DFT results

Compound  System  Functional  Remark  Oxygen-17 quadrupolar coupling C_Q [MHz]
amorphous InGaZnO4 with a low mass density of 5.24 g cm⁻³  O atom (bonded to 2 Ga and 2 Zn; 3.78 Å from the defect) at an O vacancy holding one H (charge -1; as H on metal; the missing O was bonded to 2 In and 2 Zn; nearest metals In at 1.7 Å, Zn at 1.8 Å, In at 2.1 Å, Zn at 2.3 Å and Ga at 3.4 Å)  LAK on r2SCAN geometries  such values missed their lab check; a learned potential made the glass; it may ionize in a larger cell; metals trap two of the electrons, and in HSE06 such forms are almost never as stable as charge +1  -2.84